DFT results

OsFe3Y2 (space group R-3m, rhombohedral) by PBE => maximum atomic magnetic moment μ_max 2.07 μB, saturation magnetization 0.63 T, magnitude of the spin polarisation P at the Fermi energy 5 %, energy advantage of parallel spin alignment over the best alternative arrangement 40 meV per magnetic atom
Ni2TaZrP2 (space group Pmn21, orthorhombic) by r²SCAN => V/N 13.4 Å3/atom
MnC3S (space group Pmm2, orthorhombic) by r2SCAN+rVV10 => maximum atomic magnetic moment μ_max 3.88 μB, saturation magnetization 0.00 T, magnitude of the spin polarisation P at the Fermi energy 0.0 %, energy advantage of parallel spin alignment over the best alternative arrangement -582 meV per magnetic atom
RbPbLu4Te4 (space group R-3m) by r²SCAN => E_f -1.28 eV/atom
BeNaAsO4 (space group Pc, monoclinic) by HSE06 => calculated bandgap 6.34 eV
Cu2GeP2 (space group I-42d, tetragonal), no spin by r²SCAN => mass per unit volume 5.30 g/cc, energy of cohesion 3.71 eV/atom, D(EF) 0.04 per eV per atom
ReVO6 (space group Cm, monoclinic) by r2SCAN+rVV10 => magnetic moment 0.00 Bohr magnetons per atom
A15 V3Ga (space group Pm-3n) by PBEsol => E_f -0.20 eV/atom
palladium diselenide (PdSe2) (space group C2/m, monoclinic) by r2SCAN+rVV10 => E_f -0.24 eV/atom
TaNS (space group P3m1, trigonal) by HSE06 => calculated minimum direct band gap 1.91 eV
HfY2O5 (space group C2/m, monoclinic) by HSE06 => magnetic moment 0.00 Bohr magnetons per atom
UCuCsSe3 (space group Cmcm, orthorhombic) by r2SCAN+rVV10 (remark: the magnetic order is undecided) => magnetic moment 0.33 Bohr magnetons per atom
FeVO3 (space group R32) by r2SCAN+U => V/N 10.2 Å3/atom
ReCoIr6 (space group P4/nmm) by r²SCAN => mass per unit volume 20.84 g/cc, energy relative to the most stable decomposition products 7 meV atom⁻¹, energy of cohesion 6.94 eV/atom, D(EF) 0.85 per eV per atom
ReFeNiO6 (space group P-421m, tetragonal) by r2SCAN+U => calculated bandgap 1.46 eV
Ga2MnKAs (space group P4/nmm, tetragonal) by r²SCAN => V/N 22.1 Å3/atom
KLiZrF6 (space group Immm) by r²SCAN => V/N 14.4 Å3/atom
AlIrCa2P2 (space group Ibam, orthorhombic) by vdW-DF3-opt2 => mass per unit volume 5.50 g/cc, energy relative to the most stable decomposition products 320 meV atom⁻¹, D(EF) 0.33 per eV per atom
Li6Co3I14 (space group P-1) by r2SCAN+rVV10 => maximum atomic magnetic moment μ_max 2.52 μB, saturation magnetization 0.05 T, energy advantage of parallel spin alignment over the best alternative arrangement 3 meV per magnetic atom
Sr2KI4Br (space group I4/mcm, tetragonal) by r2SCAN+rVV10 => V/N 37.4 Å3/atom
rubidium ferrite (RbFeO2) (space group I-42d, tetragonal), transition: Néel by r2SCAN linear response, Monte Carlo => antiferromagnetic ordering temperature T_N from linear-response exchange parameters 1082 K
Ag3Au5Se4 (space group P-1) by r2SCAN+rVV10 => V/N 23.3 Å3/atom
MgIn2Se4 (space group Fd-3m), gap: G0W0, wavelength: 589, thickness: 500 by r2SCAN+rVV10 with independent particles and G0W0's gap, where absorption reaches 1 per μm (remark: 0.42 eV above the gap) => photon energy at which the absorption coefficient reaches 1 μm⁻¹ 2.50 eV
AlCa2SbO6 (space group Fm-3m, cubic) by PBE => shear elastic modulus 99 GPa, E 247 GPa